DFT results

formula; symmetry; case; theory; remark; result
ordered Cd2Sn0.5Si0.5O4; P2/m; at 4.5 GPa; LAK; -; me* 0.21 m0
CoTi2O4; Fd-3m; -; MACE-MPA-0 (machine-learned potential); -; "polycrystalline shear modulus in the Voigt-Reuss-Hill approximation 46.79 GPa; VRH-averaged elastic modulus E 128.1 GPa; elastic tensor component C11 224.8 GPa; elastic tensor component C12 131.6 GPa; elastic tensor component C44 46.90 GPa; Hill-averaged Poisson ratio 0.369"
Sr6SnO8; Fm-3m; -; SevenNet-0 (machine-learned potential); -; "polycrystalline shear modulus in the Voigt-Reuss-Hill approximation 48.75 GPa; VRH-averaged elastic modulus E 122.9 GPa; elastic tensor component C11 153.8 GPa; elastic tensor component C12 51.21 GPa; elastic tensor component C44 47.12 GPa; Hill-averaged Poisson ratio 0.260"
Co9AgCu2; P-1; -1% biaxial strain in the (001) plane; HSE; -; magnetization M 1.50 μB per atom
ZrTe2; R-3m; -; GGA-PBEsol; -; density of states within about 0.2 eV of the Fermi energy 0.316 states/eV per atom
NiPt5; P4/mmm; -; DFT-LDA; doubtful; average volume per atom 14.0 A^3/atom
Be5Fe; F-43m; no spin; RPA@PBEsol; doubtful: it includes the strain energy of another functional's geometry; energy relative to the ferromagnetically initialized state 97.60 meV per Fe atom
TaCr6Ge6; P6/mmm; -; r²SCAN; -; "ρ_calc 8.793 g/cm³; average nearest-neighbor distance ⟨dNN⟩ 2.530 angstrom; unit cell dimension a 4.961 angstrom; unit-cell parameter c 8.228 angstrom; mean bond length between the Ta site and its 20 nearest neighbours 3.065 angstrom"